Computed values

crystal  space group  theory  computed smallest direct gap [eV]  computed band-gap energy (incl. SOC) [eV]  computed lowest direct bandgap including spin-orbit interaction [eV]
Li3YBr6  C2  HSE06  5.40  5.16  5.35